Zr2CoCu (Pm) | PBEsol | formation energy -0.25 eV/atom
GeNi2Si (Pmc2_1, No. 26), -2.25% strain along [010], no Poisson relaxation | PBEsol | computed bandgap energy 0.00 eV
Co4GaRe2Tl (R-3m, No. 166), in the Mn2Co4TlGa lattice | r²SCAN | mean density of states in a window of roughly ±0.2 eV centred on E_F 0.430 states/eV per atom | DOS spin polarization near E_F 56.52 % | maximum atom-resolved spin moment 1.527 μB
N11Si6Y3 (P4bm, No. 100), (001) plane strained biaxially by +1.5% | r²SCAN | lattice parameter a 10.05 Å | c-axis lattice parameter 4.824 Å | ρ 4.020 g/cm3 | average nearest-neighbor distance 1.820 Å | shortest Si–neighbor distance in the first coordination shell 1.688 Å | longest Si bond length in the first coordination shell 1.758 Å
IrCoGe (P63/mmc), at 12 GPa | r²SCAN | mean density of states in a window of roughly ±0.2 eV centred on E_F 0.598 states/eV per atom
β-cobalt aluminide, in the CoFe lattice | revPBE | mean density of states in a window of roughly ±0.2 eV centred on E_F 0.383 states/eV per atom | maximum atom-resolved spin moment 0.000 μB
Co3NiSi4 (R3, No. 146), uniaxial [0001] strain of +1.2% | GFN1-xTB (tight binding) | volume per atom 11.7 Å^3/atom
AlPO4 (aluminium phosphate) (P6_3mc, No. 186), +2.4% (0001) biaxial strain, out-of-plane dimension fixed | PBE+D4 (remark: doubtful) | directionally averaged hole effective mass (harmonic mean) 1.780 m₀